O diffusion along the coincidence interface of Ru(0001) with Ta-terminated WC-type TaN(0001), lattices matched 16:13 by surface cells, in-plane rotation 13.9°, TaN lattice strained to fit by 2.2% and 2.2% by r2SCAN (remark: this method missed its lab check; an idealized interface) -> energy of the substitutional O above the most stable state of O there 1.78 eV, energy of the interstitial O above the most stable state of O there 0.00 eV